[Boltzmann equation in r²SCAN] NiZr(BO3)2 [R-3], temperature: 300: average phonon broadening relative to mode frequency at 300 K from the BTE with the r2SCAN functional = 1.33 %, fractional contribution of intermode tunnelling to κph at T = 300 K from the phonon Boltzmann equation in r2SCAN = 3.09 %
[Boltzmann equation in r²SCAN] cerium hafnium oxide (CeHf7O16) [P-1, No. 2]: average phonon broadening relative to mode frequency at 300 K from the BTE with the r2SCAN functional = 1.91 %
[Boltzmann equation in r²SCAN] CoS [P63mc], temperature: 300: average phonon broadening relative to mode frequency at 300 K from the BTE with the r2SCAN functional = 0.90 %, fractional contribution of intermode tunnelling to κph at T = 300 K from the phonon Boltzmann equation in r2SCAN = 0.00 %
[Boltzmann equation in r²SCAN] Cs4CdGa12Sb6P4 [I-43m], temperature: 300: average phonon broadening relative to mode frequency at 300 K from the BTE with the r2SCAN functional = 0.89 %